Computed values

Task: estimate the PBEsol ΔSCF on r2SCAN+rVV10 geometries result for a surface Hf atom (bonded to 4 O and 2 F, and to Cl of the adsorbate; 1.0 Å below the adsorbate-free surface's top heavy atom; Hf-O 2.02 to 2.24 Å, Hf-F 2.08 to 2.11 Å, Hf-adsorbate Cl 2.75 Å) beside intact adsorbed AlCl3 on fluorinated monoclinic HfO2(001), with 7.6 bridging F per nm² (coverage 0.95 per nm²) (remark: its lab check passed, but had no case like this; one of several forms of this termination; the surface is metastable, as it has a lower form; its calibration, in a metal, may not carry over; less sure for a transition metal in a compound).
Answer: Hf 4f7/2 binding energy (referenced to the vacuum level of the adsorbate-free surface, calibrated to one measured line) 22.74 eV